Calculated properties

a-InGaO (In:Ga = 3:1), In atom (bonded to 6 O; 3.73 Å from the defect) at an O vacancy (charge 0; the missing O was bonded to 3 In; nearest metals In at 1.7 Å, In at 2.0 Å, In at 2.1 Å, In at 3.7 Å and In at 3.7 Å) by r²SCAN (remark: not checked against measurements; a learned potential made the glass; the structure isn't a minimum in HSE06; it may ionize in a larger cell; with the core hole its sign may differ) -> initial-state In 1s binding-energy shift (relative to its element's mean in the defect-free film) 0.00 eV, initial-state In 1s binding-energy shift (relative to the same atom without the defect) 0.13 eV
the reaction chd* → cyclo[CH2CHCHCHCHCH]* + H* on Si-terminated Mo3Si(110), chd: 1,3-cyclohexadiene by RPBE//rev-vdW-DF2 -> activation barrier from the adsorbed reactant 0.89 eV, energy of the transition state relative to the gas-phase reactant 0.79 eV
wet-chemical oxidation of the Si-H bond in a Si(GeH3)3-H cluster representing SiGe by aqueous HO2⁻, extra explicit H2O: 3, etchant: 1 mol/L, reaction type: multistep oxidation by ωB97M-V/C-PCM//B3LYP-D4 (remark: this method missed its lab check; the change with temperature is unreliable; probably too high, as this functional overestimates saddles with a long O-O bond) -> log10 of the Eyring rate per bond in s⁻¹ (80 °C, 1 mol/L of etchant) -1.3
the gas-phase dissociation IrCp(C2Me2)(CO)⁻ (rearranged) → Ir(C2Me2)(CO)⁻ + Cp, C2Me2: 2-butyne by ωB97M-V//ωB97X-D3(BJ) (remark: not checked against measurements) -> dissociation energy at 0 K 2.37 eV
HfNi4As2 [P42/mnm], r2SCAN structure by LAK + Boltzmann transport with a constant mean free path (remark: not checked against measurements) -> transverse orbital magnetoresistance Δρ/ρ (averaged over three axes, with field times mean free path at 100 T nm) 1.8 %, transverse orbital magnetoresistance Δρ/ρ (averaged over three axes, with field times mean free path at 1000 T nm) 42 %, longitudinal orbital magnetoresistance Δρ/ρ (averaged over three axes, with field times mean free path at 100 T nm) 0.84 %, longitudinal orbital magnetoresistance Δρ/ρ (averaged over three axes, with field times mean free path at 1000 T nm) 15 %
antipolar orthorhombic (Pbca) Hf0.5Zr0.5O2 with V on 12.5% of the cation sites and charge-compensating vacancies on 3.12% of the cation sites, unstressed, disorder represented by a single Zr14Hf13V4O64 quasirandom cell by PBEsol (remark: not checked against measurements) -> energy relative to the polar Pca21 phase 24.5 meV per formula unit
fluorinated In2O3(111) surface of the bixbyite phase at a F coverage of 3.4 nm⁻², top In atom (originally bonded to 3 O and 3 F) carrying 2 H (the surface has 2 F fewer), 1.78 nm² supercell by r2SCAN+rVV10 (remark: a state may be metastable) -> Bader charge of the In atom 1.80 e, total Bader charge of the ligands -0.92 e, outward displacement of the In atom 0.11 Å, length of the In atom's shortest bond to the surface 2.12 Å, number of the In atom's remaining bonds to the surface 4
gaseous TaCl, name: tantalum monochloride by PBE0-D3(BJ)//ωB97X-D3(BJ) (remark: the singlet is spin-contaminated, so the true gap is probably about twice this; a ground state's spin is unsure) -> electronic energy of the singlet relative to the triplet 0.21 eV
gas-phase ion-pair formation e⁻ + AsH2(OSiMe3) → AsH2⁻ + OSiMe3⁺ (rearranged) + e⁻ by CCSD(T)//ωB97X-D3(BJ) (remark: not checked against measurements) -> thermochemical threshold energy at 0 K 8.29 eV
CH3C(O)CHO adsorbed on Cu(111) by detailed balance with unit sticking on rev-vdW-DF2 (remark: this method missed its lab check on binding energies) -> log10 of the desorption rate constant in s⁻¹ (200 °C) 7.2, log10 of the desorption rate constant in s⁻¹ (300 °C) 9.2, log10 of the desorption rate constant in s⁻¹ (400 °C) 10.5
BaAl2Si2 [Pnma], geometry optimized at the r²SCAN level, axis convention b < a < c by HSE06 (remark: its Fermi surface is small, so slight doping could change this greatly) -> mean Fermi velocity 3.56 ×10⁵ m/s
alpha-quartz SiO2, Hf atom occupying a Si lattice site (Hf_Si), charge state 0 by r²SCAN (remark: such values missed their lab check) -> initial-state O 1s binding-energy shift from the perfect crystal (mean over 4 atoms 1.9 Å from the defect's centre) -0.37 eV, initial-state O 1s binding-energy shift from the perfect crystal (one atom 3.4 Å from the defect's centre) 0.17 eV, initial-state O 1s binding-energy shift from the perfect crystal (one atom 3.5 Å from the defect's centre, the lower in value of 2 sorts there) 0.08 eV, initial-state O 1s binding-energy shift from the perfect crystal (one atom 3.5 Å from the defect's centre, the higher in value of 2 sorts there) 0.16 eV, initial-state O 1s binding-energy shift from the perfect crystal (mean over 2 atoms 3.6 Å from the defect's centre, the lower in value of 2 sorts there) -0.01 eV, initial-state O 1s binding-energy shift from the perfect crystal (one atom 3.6 Å from the defect's centre, the higher in value of 2 sorts there) 0.06 eV
HF-mediated Si–N bond breaking with H3O⁺ participation in the Si(NHSiH3)(NH2)2-NH2 cluster model of SiN_x in aqueous media, 3 more waters included explicitly, 1 mol dm⁻³ etchant with its components already associated, proceeds associatively by LC-ωPBE-D3(BJ)/SMD//B3LYP-D4 (remark: this method missed its lab check) -> Gibbs energy of the reactant complex relative to the separated reactants (25 °C) -41.7 kJ/mol, Gibbs energy of the first transition state relative to the separated reactants (Si-O forms, 25 °C) -30.1 kJ/mol, Gibbs energy of the first intermediate relative to the separated reactants (adduct, 25 °C) -61.1 kJ/mol, Gibbs energy of the second intermediate relative to the separated reactants (adduct, 25 °C) -88.2 kJ/mol, Gibbs energy of the third transition state relative to the separated reactants (2 H transfers, 25 °C) -77.6 kJ/mol, Gibbs energy of the third intermediate relative to the separated reactants (adduct, 25 °C) -106.9 kJ/mol
Co(CO)3(NO)(ads) on clean Co(0001), molecular adsorbate, areal density 1.19 nm⁻² by r2SCAN+rVV10 (remark: this method missed its lab check) -> adsorption energy (negative if bound) -2.69 eV
bare Ru(0001), MoCl5 adsorbed, 1.01 nm² cell by transition-state theory on optB88-vdW//r2SCAN+rVV10 (remark: not checked against measurements) -> Arrhenius activation energy of molecular desorption (250 °C) 4.99 eV, log10 of the rate constant of molecular desorption in s⁻¹ (150 °C) -41.1, log10 of the rate constant of molecular desorption in s⁻¹ (250 °C) -29.7, log10 of the rate constant of molecular desorption in s⁻¹ (350 °C) -22.0, log10 of the rate constant of molecular desorption in s⁻¹ (450 °C) -16.4
an adlayer of CH3 on W(110), 1.14 nm² cell by RPBE//rev-vdW-DF2 (remark: lies above a mixture of thinner and denser layers in rev-vdW-DF2) -> mean adsorption energy per adsorbate (negative if bound) (11.4 per nm²) -1.11 eV
fluorinated β-Ga2O3(010), with 2.9 terminal F and 8.7 bridging F per nm², band of the antisymmetric Ga-F stretch of F bonded to two Ga (mixed with the skeletal bend at Ga bonded to two F and three O; 4 modes per cell), 1.4 nm² surface cell by r2SCAN+rVV10 -> mean length of the stretching bonds 1.854 Å
gas-phase dissociative ionization e⁻ + BMe3(NH3) → BMe3 + NH3⁺ + 2 e⁻ by ωB97M-V//ωB97X-D3(BJ) (remark: not checked against measurements) -> thermochemical threshold energy at 0 K 10.63 eV
HNMe2 adsorbed on a free monolayer of WS2, molecular adsorbate, areal density 0.72 nm⁻² by r2SCAN+rVV10 -> shortest nonbonded distance from adsorbate N to surface S 3.17 Å
PdSi [Pnma], Si-on-Pd antisite (Si_Pd) by RPBE + dilute-defect thermodynamics (remark: not checked against measurements) -> effective formation energy at low temperature (stoichiometric crystal) 1.19 eV
gaseous MoHF, name: fluorohydridomolybdenum by ωB97M-V//ωB97X-D3(BJ) (remark: not checked against measurements) -> vertical ionization energy 8.53 eV, adiabatic ionization energy 8.45 eV, vertical electron affinity 0.70 eV, adiabatic electron affinity 1.21 eV, anion vertical detachment energy 2.02 eV
the reaction Al(CH2CHCH2)(N(CH3)2)2* → Al(CH2CHCH2)(N(CH3)2)* + N(CH3)2* on Al/Co-terminated CoAl(110) by harmonic transition-state theory on rev-vdW-DF2 (remark: this method missed its lab check on barriers) -> log10 of the backward rate constant in s⁻¹ (300 °C, per site at unit coverages) 9.7, log10 of the reaction probability per collision from the gas (300 °C) 0.0
amorphous InGaZnO4, O atom (bonded to 2 Ga and 1 Zn at 1.85 to 1.98 Å), defect-free, quenched sample 1 by HSE06 on r2SCAN geometries (remark: such values missed their lab check; a learned potential made the glass) -> quadrupole coupling C_Q of ¹⁷O 5.39 MHz
TS2 (Ge–Si hydrolysis by H2O, SiGe model cluster Ge(SiH3)2F-SiH3, aqueous phase), 3 further explicit waters, in pure water, associative path; at this point: Ge-Si breaks and 2 H transfers by B3LYP-D4/C-PCM -> Ge-Si distance (bond to the leaving group) 3.813 Å, magnitude of the imaginary frequency 812 cm-1
clean Cu2O(111) surface, ordered monolayer of the phosphonic acid C11H25O3P (R-PO(OH)2 → RPO3H* + H*, R = undecyl, H* on a surface anion) by optB88-vdW on rev-vdW-DF2 geometries (remark: this kind of calculation missed its lab check; a non-stoichiometric surface may be more stable; at one density or more, not every molecule is bonded to the surface; at one density or more, protons moved, so the layer isn't quite the equation's product; at one density or more, includes a rearrangement of the surface) -> packing density with the lowest energy per molecule (out of 3.23 and 4.84) 3.23 molecules/nm²
amorphous Si3N4 film surface with NH2 and NH site densities of 4.3 and 4.3 nm⁻², respectively, reaction [C5H7O2]* + RuCp2 → C5H5* + [C5H7O2]Ru(C5H5) (RuCp2 = bis(cyclopentadienyl)ruthenium) at a full inhibitor layer of acetylacetone (enol) (bound by Hacac + NH2* → C5H7O2* + NH3; 3.4 per nm²), less one molecule per cell,, 1.16 nm² surface unit cell, gas-phase pressure of 10 Pa by transition-state theory on r2SCAN+rVV10 (remark: not checked against measurements; from a constrained structure, not a true saddle; its edge-sharing tetrahedra may be unusually reactive; one patch of a glass that a learned potential made; the final products' energy is unknown; the slab has a lower form; with estimated vibrations) -> log10 of the net rate per site in s⁻¹, ignoring competing reactions (150 °C) -60.8, log10 of the net rate per site in s⁻¹, ignoring competing reactions (250 °C) -49.3, log10 of the net rate per site in s⁻¹, ignoring competing reactions (350 °C) -41.5
Ir(111), with a quarter layer of O in fcc hollows (2×2), etch step HF(g) → F (on 1 Ir) + H (on 1 O) (HF splitting its H-F bond, starting over Ir and O), 1.02 nm² supercell by transition-state theory on rev-vdW-DF2//r2SCAN+rVV10 (remark: not checked against measurements) -> log10 of the rate of crossing the barrier in s⁻¹ (from the gas at 1 Torr, per free site, 25 °C) 4.2, log10 of the rate of crossing the barrier in s⁻¹ (from the gas at 1 Torr, per free site, 250 °C) 3.5, log10 of the rate of crossing the barrier in s⁻¹ (from the gas at 1 Torr, per free site, 600 °C) 3.1, log10 of the rate constant of crossing the barrier in s⁻¹ (from the adsorbed state, 25 °C) 9.9, log10 of the rate constant of crossing the barrier in s⁻¹ (from the adsorbed state, 250 °C) 10.6
gas-phase reaction GaMe2(OiPr) + H2O → GaMe2(OH) + iPrOH by ωB97M-V//PBE0-D3(BJ) (remark: not checked against measurements) -> reaction enthalpy at 298 K 2.2 kJ/mol, Gibbs energy of reaction at 298 K and 1 bar -6 kJ/mol, Gibbs energy of reaction at 500 K and 1 bar -14 kJ/mol, Gibbs energy of reaction at 700 K and 1 bar -22 kJ/mol
gas-phase dissociative ionization e⁻ + SiMe2(vinyl) → SiMe(vinyl) + CH3⁺ + 2 e⁻ by CCSD(T)//ωB97X-D3(BJ) (remark: not checked against measurements) -> thermochemical threshold energy at 0 K 12.39 eV
gas-phase reaction e + CF3CH2I → CF3CH2⁺ + I + 2e with rearrangement of the fragment ion, parent molecule: 1,1,1-trifluoro-2-iodoethane by CCSD(T)//ωB97X-D3(BJ) -> thermochemical threshold energy at 0 K 11.32 eV
AlH2Cl on Mo(110) by detailed balance with unit sticking on rev-vdW-DF2 (remark: this method missed its lab check on binding energies; some starts fell apart, so it may be short-lived) -> log10 of the desorption rate constant in s⁻¹ (200 °C) -15.7, log10 of the desorption rate constant in s⁻¹ (300 °C) -10.1, log10 of the desorption rate constant in s⁻¹ (400 °C) -6.2
interstitial H in amorphous In-Ga oxide (In:Ga = 1:5), 180-atom sample no. 4 by HISS + transition-state theory with r2SCAN prefactors (remark: a learned potential made the glass; the activation energy is too high, to judge by measurements) -> activation energy of the defect's diffusivity (charge +1, 100 to 400 °C) 1.44 eV, log10 of the diffusivity's Arrhenius prefactor in cm²/s (charge +1, 100 to 400 °C) -1.0